Calculations on Rb2HOCl (P2_1/m) with SevenNet-l3i5 (machine-learned potential) yield a formation energy of -1.56 eV per atom. With HSE, we obtain for Hg2Ag4SiGeS6Te2 (Pm) a density of 5.747 g/cm³, a mean distance to the nearest neighbour of 2.374 Å, a lattice constant a of 7.197 Å, a lattice constant b of 8.054 Å, a lattice constant c of 7.351 Å and a β of the conventional cell of 110.5 °. Calculations on the point defect Ti(Ta)^{0} in AlTaTi6C4 (P-6m2) (48 atoms per supercell, pure elements as reference) with OFR2 (remark: doubtful: it includes the strain energy of another functional's geometry) yield a formation energy of -0.13 eV. With rVV10, we obtain for VHf2S4Te2 (C2/m) a magnetic moment of 0.17 μB per atom. With WC, we obtain for a (11-20) slab of ZnAgMgSr (R3m) (film thickness 4.7 Å) (remark: doubtful: it includes the strain energy of another functional's geometry) a surface energy of 0.87 J/m². Calculations on CrInCs2I2Cl4 (I4/mmm) with HSE yield a magnetic moment of 0.30 μB per atom. With r²SCAN, we obtain for Sc3Ru3Ge2Si (P-62m) a density of states within about 0.4 eV of the Fermi level of 0.279 states/eV per atom. Calculations on a (11-20) slab of Sc2AsTe (P6_3/mmc) (film thickness 5.9 Å) with r²SCAN yield a mean distance to the nearest neighbour of 2.682 Å, a distance between the film's outermost nuclei of 4.506 Å and a shortest distance between two atoms of 2.603 Å. Calculations on the (110) surface of SrSn4 (Cmcm) (18.3 Å film) with GGA-PBEsol yield a work function of 3.36 eV. Calculations on Ti2Pd2InSb (Fdd2) with GGA-PBEsol yield a computed widest gap near the Fermi level of 0.489 eV and a computed gap between filled and empty levels of 0.489 eV. Calculations on a (110) film of MgSc3Pd2 (about 12 Å thick, with Cd for the outermost Mg) with r²SCAN yield a work function of 3.60 eV. With optB86b-vdW, we obtain for the point defect Va(V)^{0} (next to 8 Ru and 6 V) in Ru6V5Si (Cmmm) (36 atoms per supercell, pure elements as reference) (remark: doubtful: it includes the strain energy of another functional's geometry) a formation energy of 1.44 eV. Calculations on Y substituting for Ti in ilmenite-type ZnTiO3 (R-3) (1 in 8) with BEEF-vdW yield a net spin moment of the cell of 0.986 μB and a largest spin moment on one atom of 0.071 μB. With r2SCAN+D3(BJ)-ATM, we obtain for the point defect Va(As)^{0} (site 4 of 4) in Al3As2Sb (Pm) (supercell size: 48 atoms) a net spin moment of the cell of 1 μB and a largest spin moment on one atom of 0.135 μB. Calculations on a (111) slab of Ti3Sb (Pm-3m) (film thickness 4.7 Å) with rMS-RPBEl (remark: doubtful: it includes the strain energy of another functional's geometry) yield a surface energy of 1.42 J/m². Calculations on the point defect Co(Cu) in Cu4ScLa (Cmmm) (1 in every 16 substituted) with HSE yield a substitution energy of 0.98 eV.